HgPb2S3 (C2/m, No. 12) by DFT (r2SCAN) => electron effective mass 0.20 m_e
SnZnPAs (I212121, No. 24) by HISS => electron effective mass 0.09 m_e